Simulation summary

crystal	case	theory	remark	Mg 2p3/2 CLS relative to the substrate component [eV]
bare MgO(100)	surface Mg atom (bonded to 4 O, and to F of the adsorbate; 0.1 Å below the adsorbate-free surface's top heavy atom) beside reacted hexafluorobutadiene (split into C4F5 (on Mg and O) and F (on Mg)), coverage 0.71 per nm²	HSE06 ΔSCF on r2SCAN+rVV10 geometries	its lab check passed, but had no case like this; other products may be lower	1.25